Simulation summary

[r2SCAN ΔSCF on r2SCAN+rVV10 geometries] bare anatase TiO2(101), surface Ti atom (bonded to 5 O, and to Cl of the adsorbate; 0.8 Å below the adsorbate-free surface's top heavy atom) beside intact adsorbed Si2Cl6, coverage 0.86 per nm² (remark: its lab check passed, but had no case like this; its calibration, in a metal, may not carry over; at best metastable, as a reacted form is lower; less sure for a transition metal in a compound): Ti 2p3/2 BE (vs. E_vac of the adsorbate-free surface, one-point calibration to experiment) = 463.27 eV